Simulation summary

When Si diffusing by the vacancy mechanism in cubic zirconium monocarbide (ZrC) [Fm-3m] (on Zr's site, paired with a vacancy of Zr, rich limits set by the pure elements or spontaneous vacancies, ignoring other compounds) is calculated with r2SCAN meta-GGA (remark: this method missed its lab check; a lower path may be missing; diffusion in real samples may be far faster), the activation energy of diffusion with equilibrium vacancies, Zr-rich is 9.19 eV and the activation energy of diffusion with equilibrium vacancies, C-rich is 8.04 eV.

When Be diffusing by the vacancy mechanism in hexagonal Ta2AlC [P63/mmc] (on Al's site, paired with a vacancy of Al) is calculated with RPBE on r2SCAN geometries (remark: the same calculation in r2SCAN missed its lab check; diffusion in real samples may be far faster), the activation energy for diffusion including the vacancy formation energy relative to bulk aluminum is 3.43 eV.

When In diffusing by the vacancy mechanism in hexagonal vanadium mononitride (VN) [P-6m2] (on V's site, paired with a vacancy of V, rich limits set by the pure elements or spontaneous vacancies, ignoring other compounds) is calculated with PBEsol on r2SCAN geometries (remark: the same calculation in r2SCAN missed its lab check; a structure wasn't relaxed in its final electronic state; diffusion in real samples may be far faster), the activation energy of diffusion with equilibrium vacancies, V-rich is 6.84 eV and the activation energy of diffusion with equilibrium vacancies, N-rich is 4.09 eV.

When Re diffusing by the vacancy mechanism in tetragonal niobium trialuminide (NbAl3) [I4/mmm] (starting from Re on Al's site and a vacancy of Al, whose lowest pair has Re moved to Nb's site, rich limits set by the pure elements or spontaneous vacancies, ignoring other compounds) is calculated with r2SCAN meta-GGA (remark: this method missed its lab check; an upper bound; diffusion in real samples may be far faster), the activation energy of diffusion with equilibrium vacancies, Nb-rich is 2.56 eV and the activation energy of diffusion with equilibrium vacancies, Al-rich is 3.20 eV.